r2SCAN+D3(BJ) predicts that Ta substituting for Hf in Cu2HfP2 (P-3m1) (1 in 6) has a density of states within about 0.4 eV of the Fermi level of 0.200 states/eV per atom. r2SCAN+D3(BJ)-ATM gives RhRuVZn (F-43m) a density of states within about 0.4 eV of the Fermi level of 0.470 states/eV per atom. DFT-LDA gives a neutral Mg-on-Cu antisite in CuMg<sub>3</sub>Y<sub>2</sub> (R-3m) (24-atom cell, from the pure elements) (remark: doubtful: it includes the strain energy of another functional's geometry) a formation energy of -0.47 eV. DFT-LDA gives the (010) surface of RbHgF2Br (P21/m) (7.3 Å film) (remark: doubtful: it includes the strain energy of another functional's geometry) a surface energy of 0.23 J/m2. r2SCAN meta-GGA gives the Pt<sub>4</sub>Sn(100) surface (I4/m) (9.4 Å film) a work function of 5.07 eV. BLYP predicts that the Ag<sub>3</sub>PTe<sub>4</sub>(100) surface (Pmn2<sub>1</sub>) (8.7 Å film) (remark: doubtful: it includes the strain energy of another functional's geometry) has a surface energy of 0.03 J/m2. DFT (PBEsol) gives the (0001) surface of Co2Si3 (P-3m1) (13.9 Å film) a surface energy of 1.72 J/m2. MACE-MPA-0 (machine-learned potential) gives Fe<sub>4</sub>Ge<sub>3</sub>Si (R3) a volume of 12.2 Å³/atom.